Computed values

According to optB88-vdW, LaPd4In2 (I4/mmm) has an electronic density of states near the Fermi level (within about 0.2 eV) of 0.454 states/eV per atom. According to GGA-PBEsol, the (10-10) surface of Y3CuAl5 (P-62m) (18.1 Å film) has an electronic density of states near the Fermi level (within about 0.2 eV) of 0.431 states/eV per atom. According to vdW-DF2, a 2D form of MoVTe4 (Cm) (1 layer) (remark: doubtful) has an electronic density of states near the Fermi level (within about 0.2 eV) of 0.486 states/eV per atom. According to HSE06, a (110)-oriented surface of Ti3Pt5 (P4/mmm) (9.3 Å film) has an electronic density of states near the Fermi level (within about 0.2 eV) of 0.494 states/eV per atom. At the optPBE-vdW level, the (100) surface of SrMn2C2 (I4/mmm) (7.1 Å film) shows an electronic density of states near the Fermi level (within about 0.2 eV) of 0.769 states/eV per atom, a spin polarization ratio near the Fermi energy of -32.61 % and a max. atomic spin moment ms of 2.137 μ_B. At the HISS level, a (110)-oriented surface of ZrAgAl (Cmcm) (9.1 Å film) shows an electronic density of states near the Fermi level (within about 0.2 eV) of 0.513 states/eV per atom. At the GGA-PBEsol level, the (100) surface of V5Mo2 (C2/m) (9.0 Å film) shows an electronic density of states near the Fermi level (within about 0.2 eV) of 1.069 states/eV per atom. At the r²SCAN+SOC level, a (0001)-oriented surface of MgGa2 (P6_3/mmc) (6.8 Å film) (remark: doubtful: the cells may differ in a second way, such as a distortion that only some of them made, so their differences needn't come from the stated change) shows an electronic density of states near the Fermi level (within about 0.2 eV) of 0.354 states/eV per atom. According to r²SCAN, the (100) surface of CuSnBiTe3 (P21/m) (9.0 Å film) has an electronic density of states near the Fermi level (within about 0.2 eV) of 0.184 states/eV per atom. At the LDA level, L21 Rh2CuSn shows an electronic density of states near the Fermi level (within about 0.2 eV) of 0.391 states/eV per atom and a Fermi-surface average of vF of 5.198 10⁵ m/s. At the r²SCAN level, a (100) surface slab of NiAu5 (about 13 Å thick ({100} on the underlying tetragonal axes), with Ag for the outermost Au) shows an electronic density of states near the Fermi level (within about 0.2 eV) of 0.456 states/eV per atom. At the r²SCAN level, a (100)-oriented surface of TiMoN (P4/nmm) (6.1 Å film) shows an electronic density of states near the Fermi level (within about 0.2 eV) of 0.898 states/eV per atom.